Calculated properties

At the r2SCAN+rVV10 level, Cl9Cs3Pu2Sr in P-3m1, no. 164 shows a theoretical band gap Eg of 0.00 eV.
According to r2SCAN+rVV10 shifted to the HSE06 gap, S4Sr2Th in Pbam, no. 55 has a refractive index in the long-wavelength limit of 2.23, an optical permittivity ε_opt of 4.99, a 589 nm refractive index of 2.33, a Δn (long-wavelength limit) of 0.034, a birefringence at 589 nm of 0.040 and an Abbe number Vd of 17.
At the r2SCAN level, In3RuSc3Si2 in P-62m, no. 189 shows a bare plasma frequency ωpl of 2.43 eV, a root-mean-square Fermi velocity of 3.78 ×10⁵ m/s, a bulk resistivity × electron mean free path of 33.2 ×10⁻¹⁶ Ω m², a minimum plasma frequency of 2.31 eV, a largest intraband plasma frequency of 2.67 eV and a ρλ product along the best axis of 26.0 ×10⁻¹⁶ Ω m².
At the r2SCAN level, CuIr3La2Si4 in P-4m2, no. 115 shows a lanthanum electric field gradient (Vzz) of 7.42 ×10²¹ V/m², a η of the EFG at La of 0.67, a magnitude of the La quadrupole coupling constant of 37.0 MHz, a highest-frequency La NQR line of 7.55 MHz, a copper electric field gradient (Vzz) of 2.85 ×10²¹ V/m² and a η of the EFG at Cu of 0.00.
According to r2SCAN+rVV10, the 119Sn Mössbauer parameters of ordered Sn0.75Ge0.25Se in P2/c, no. 13 has an average isomer shift relative to CaSnO3 or SnO2 of 3.64 mm/s.
At the r2SCAN level, AgSnSr in Imm2, no. 44 shows an elastic modulus c44 of 24.2 GPa, an elastic modulus c55 of 39.1 GPa and an elastic modulus c66 of 23.2 GPa.
According to r2SCAN, Ni4SbZr in F-43m, no. 216 has a heat of formation of -0.33 eV atom⁻¹.
According to r2SCAN, CuPt2ScSr in I-4m2, no. 119 has a magnitude of the Sc quadrupole coupling constant of 10.7 MHz, a highest-frequency Sc NQR line of 2.29 MHz, a copper electric field gradient (Vzz) of -1.37 ×10²¹ V/m², a η of the EFG at Cu of 0.00, a magnitude of the Cu quadrupole coupling constant of 7.30 MHz and a highest-frequency Cu NQR line of 3.65 MHz.
According to r2SCAN, Ca6PdZn5 in Cmmm, no. 65 has a reflectance dip wavelength of 510 nm and a reflectivity at the dip of 42 %.
At the r2SCAN+U level, vanadium fluorophosphate in P-1, no. 2 shows a spontaneous magnetization of 0.14 T.
At the r2SCAN level, AuS2SeSn4 in P2/m, no. 10 shows an avg. Bader vol. (Au) of 27.0 Å³, an avg. Bader vol. (Sn) of 21.8 Å³, an avg. Bader vol. (Se) of 28.3 Å³ and an avg. Bader vol. (S) of 25.7 Å³.
At the r2SCAN level, Ce3N6Nd2Pr in C2/m, no. 12 shows a partial DOS of Ce 5d states at EF per eV and Ce atom of 0.16, a partial DOS of Ce 4f states at EF per eV and Ce atom of 1.48, a partial DOS of Pr 5d states at EF per eV and Pr atom of 0.37, a partial DOS of Nd 5d states at EF per eV and Nd atom of 0.34 and a partial DOS of N 2p states at EF per eV and N atom of 0.036.
At the r2SCAN level, Y2IrAuC in P4/mmm shows a theoretical band gap in the presence of spin-orbit coupling of 0.00 eV.
At the r2SCAN+rVV10 level, Bi2LaMg in P4/nmm, no. 129 shows a shear modulus of 27.1 GPa, a modulus of elasticity in tension of 68.9 GPa, a Poisson's ratio (μ) of 0.27, a ρ_calc of 8.10 g/cm3, a bulk modulus B of 50.1 GPa and a universal anisotropy factor AU of 0.19.
According to r2SCAN+rVV10, Ba2CuP2 in C2/m, no. 12 has an absorption cross section per unit volume of a small sphere in water from 400 to 700 nm of 11 μm²/μm³ and an absorption cross section per unit volume of a small sphere in water from 700 to 1350 nm of 2.3 μm²/μm³.
At the r2SCAN+rVV10 level, Cl6GeK2Pb in R3, no. 146 shows a theoretical band gap Eg of 3.23 eV.